According to RPBE//rev-vdW-DF2, chd adsorbed on Ru(0001) precovered with 2.9 tmm per nm² (1.02 nm² cell, chd: 1,3-cyclohexadiene, tmm: trimethylenemethane) (remark: the same calculation in rev-vdW-DF2 missed its lab check on clean surfaces; it binds differently on the clean surface) has a shift in adsorption energy vs. the clean surface (positive if weaker) of 0.93 eV.

According to r²SCAN+rVV10//rev-vdW-DF2, O adatom on Mo(110) precovered with 9.1 O atoms per nm² (slab area 1.75 × 10⁻¹⁴ cm² per cell) (remark: the same calculation in rev-vdW-DF2 missed its lab check on clean surfaces; the clean surface's cell may differ in width) has a shift in adsorption energy vs. the clean surface (positive if weaker) of 0.48 eV.